At the DFT (PBEsol) level, tetragonal AgF5Li4 (I4/mmm) shows a lattice constant a of 3.141 Å, a lattice constant c of 21.37 Å, a density of 3.634 g/cm³ and a mean distance to the nearest neighbour of 1.950 Å.
At the PBE+U level, rhombohedral Cr6Na6NiO14 (R-3) shows a lattice constant a of 7.976 Å and a lattice constant c of 16.18 Å.
At the DFT (PBEsol) level, 6H-SZn (P63mc) ((0001) biaxial strain, ε = +1.6%) shows a lattice constant a of 3.848 Å, a lattice constant c of 18.39 Å, a density of 4.116 g/cm³, a mean distance to the nearest neighbour of 2.327 Å, a shortest distance from Zn to its first shell of neighbours of 2.325 Å and a longest distance from Zn to its first shell of neighbours of 2.343 Å. In experiments on unstrained SZn (6H, P63mc), a = 3.82, c = 18.71 Å and the density is 4.099 g/cm³.
According to DFT (PBE), rhombohedral AlO6Sc3 (R3) (under uniaxial strain of +3% in the [0001] direction) has a lattice constant a of 5.198 Å, a lattice constant c of 14.39 Å, a density of 3.815 g/cm³, a mean distance to the nearest neighbour of 2.000 Å, a shortest distance from Sc to its first shell of neighbours of 2.043 Å and a longest distance from Sc to its first shell of neighbours of 2.251 Å.
According to DFT (PBEsol), low quartz (O2Si) (under uniaxial strain of -2% in the [0001] direction) has a lattice constant a of 4.972 Å, a lattice constant c of 5.344 Å, a density of 2.616 g/cm³, a mean distance to the nearest neighbour of 1.620 Å, a shortest distance from Si to its first shell of neighbours of 1.620 Å and a longest distance from Si to its first shell of neighbours of 1.624 Å. In experiments on unstrained O2Si (alpha quartz, P3121), a = 4.913, c = 5.405 Å (298 K, X-ray powder diffraction). In experiments on unstrained O2Si (α-quartz (low quartz), P3121), the density is 2.65 g/cm³.
At the DFT (PBEsol) level, TiSiN2O (Cc) (+2.4% biaxial strain in the (001) plane) shows a lattice constant a of 9.772 Å, a lattice constant b of 5.946 Å, a lattice constant c of 4.973 Å, a density of 2.758 g/cm³, a mean distance to the nearest neighbour of 1.723 Å and a shortest distance from Si to its first shell of neighbours of 1.648 Å.
At the DFT (PBE) level, monoclinic InN8Sc6Y (C2/m) shows a lattice constant a of 10.29 Å, a lattice constant b of 4.610 Å, a lattice constant c of 9.159 Å, a density of 4.998 g/cm³, a mean distance to the nearest neighbour of 2.254 Å and a β of the conventional cell of 116.4 °.
According to DFT (PBEsol), cubic CoMnS (F-43m) (at 3 GPa) has a lattice constant a of 5.314 Å, a density of 6.459 g/cm³, a mean distance to the nearest neighbour of 2.301 Å, a shortest distance from Mn to its first shell of neighbours of 2.301 Å, a longest distance from Mn to its first shell of neighbours of 2.301 Å and a change in volume of -1.758 %.